DFT results

With LAK on r2SCAN geometries, we obtain for amorphous In-Ga oxide (In:Ga = 1:1) (defect-free) (remark: such values missed their lab check; a learned potential made the glass) a ¹⁷O NMR quadrupolar coupling C_Q (mean absolute value, averaged over 8 melt-quench models) of 3.92 MHz, a mean absolute ¹⁷O quadrupolar coupling constant C_Q (minimum of 8 quenched samples) of 3.66 MHz, an average magnitude of the ¹⁷O quadrupole coupling constant C_Q, highest of 8 melt-quenched structures of 4.12 MHz, a 1σ dispersion of the mean absolute C_Q(¹⁷O) over 8 quenched samples of 0.17 MHz, an average magnitude of the ⁷¹Ga quadrupole coupling constant C_Q, mean of 8 quenched samples of 16.7 MHz and an average magnitude of the ⁷¹Ga quadrupole coupling constant C_Q, minimum of 8 quenched samples of 15.3 MHz.
Calculations on the 102 O atoms in amorphous In-Zn oxide (In:Zn = 5:1) (defect-free, quenched sample 5) with LAK on r2SCAN geometries (remark: such values missed their lab check; a learned potential made the glass) yield an overall mean magnitude of the ¹⁷O NMR quadrupolar coupling C_Q of 2.72 MHz, a mean absolute value of C_Q (e²qQ/h) for ¹⁷O at the 28 sites bound to 3 metal centres of 4.11 MHz and a mean absolute value of C_Q (e²qQ/h) for ¹⁷O at the 73 sites bound to 4 metal centres of 2.21 MHz.
Calculations on the 102 O atoms in amorphous mixed oxide of indium, gallium and zinc in the atomic proportions 2:3:1 (defect-free, quenched sample 5) with r2SCAN with semicore states (remark: such values missed their lab check; a learned potential made the glass) yield an overall mean magnitude of the ¹⁷O NMR quadrupolar coupling C_Q of 3.96 MHz, a mean absolute value of C_Q (e²qQ/h) for ¹⁷O at the 59 sites bound to 3 metal centres of 4.89 MHz and a mean absolute value of C_Q (e²qQ/h) for ¹⁷O at the 41 sites bound to 4 metal centres of 2.57 MHz.
Calculations on the 96 O atoms in amorphous InGaZnO4 quenched at 3 K/ps (defect-free, quenched sample 6) with r2SCAN with semicore states (remark: such values missed their lab check; a learned potential made the glass) yield an overall mean magnitude of the ¹⁷O NMR quadrupolar coupling C_Q of 3.64 MHz, a mean absolute value of C_Q (e²qQ/h) for ¹⁷O at the 47 sites bound to 3 metal centres of 4.75 MHz and a mean absolute value of C_Q (e²qQ/h) for ¹⁷O at the 49 sites bound to 4 metal centres of 2.57 MHz.